DFT results

GGA-PBEsol gives a (10-10)-oriented film of MoSiV (thickness t ≈ 12 Å (ordered-cell indices), Zr substitution at the outermost V sites) a WF of 4.44 eV.